DFT results

1. VNbTi in No. 129: r²SCAN calculated band-gap energy 0.00 eV
2. FeCl₄ in No. 65: r²SCAN+rVV10 mass per unit volume 2.87 g/cm3, energy relative to competing phases 139 meV per atom, crystal binding energy relative to isolated atoms 2.86 eV/atom
3. HfGe2O6 in P42/mnm: HSE calculated band-gap energy 4.41 eV
4. BiRhLaSb in No. 129: r²SCAN mass per unit volume 9.02 g/cm3, energy relative to competing phases 32 meV per atom, crystal binding energy relative to isolated atoms 4.44 eV/atom, electronic density of states at the Fermi level N(EF) 0.60 per eV per atom
5. Cs3TlF4 in I4/mmm: HSE calculated smallest valence-to-conduction band separation at the same k-point 5.71 eV
6. Ba2ScVO6 in Cmc21: HSE calculated band-gap energy 4.28 eV
7. CrAsO₃ in No. 62: r²SCAN+rVV10 E_form -1.77 eV/atom
8. SnHf₂O₆ in No. 14: r²SCAN volume 11.7 Å³ per atom
9. Mn₅AsTe₈ in No. 156: r²SCAN+rVV10 mass per unit volume 6.27 g/cm3, energy relative to competing phases 39 meV per atom, crystal binding energy relative to isolated atoms 3.27 eV/atom
10. ScIBr in No. 2: r²SCAN+rVV10 volume 30.2 Å³ per atom
11. Hf₇Ge₂O₁₈ in No. 150: HSE calculated band-gap energy 5.52 eV
12. GaO(OH) in Cm: an optimally tuned hybrid (PBE-based, with a spin-orbit correction) calculated optimally tuned hybrid-functional separation between the lowest direct gap and the fundamental gap 0.04 eV
13. NbOCl2 in C2: GGA-PBE E_form -1.86 eV/atom
14. ordered W₀.₅Mo₀.₅CrRh₃ in No. 38, without spin polarization: r²SCAN calculated band-gap energy 0.00 eV
15. Ir₂Ba₃O₉ in No. 166: r²SCAN+rVV10 energy relative to competing phases -28 meV per atom
16. HfBa₂P₂S in No. 164: r²SCAN+rVV10 volume 26.8 Å³ per atom